At the DFT (r2SCAN) level, Ru<sub>2</sub>TiSb (space group I4/mmm, No. 139) (remark: the magnetic order is undecided) shows a largest site-resolved magnetic moment of 0.47 Bohr magnetons, a net magnetization of 0.19 T, an absolute DOS spin polarization at E<sub>F</sub> of 89 % and an energy advantage of parallel spin alignment over the best alternative arrangement of 2 meV per magnetic atom.
At the DFT (r2SCAN) level, zinc platinocyanide (space group Pccm, No. 49) shows a volume per atom of 18.6 Å³/atom.